Formula  Functional  Remark  Decadic logarithm of the forward rate coefficient in s⁻¹ at 200 °C  Decadic logarithm of the forward rate coefficient in s⁻¹ at 300 °C  Decadic logarithm of the forward rate coefficient in s⁻¹ at 400 °C  log10 of the reverse rate constant in s⁻¹ at 300 °C, per site at unit coverages  log10 of the fraction of gas-phase collisions with the surface that lead to reaction at 300 °C
surface decomposition of CH$_{3}$CH(CH$_{3}$)CH$_{3}$* to CH$_{3}$CH(CH$_{2}$)CH$_{3}$* + H* on the Al termination of Al$_{3}$Ti(110)  harmonic transition-state theory on optB88-vdW//rev-vdW-DF2  the same calculation in rev-vdW-DF2 missed its lab check on barriers  -4.6  -1.7  0.4  3.2  -13.5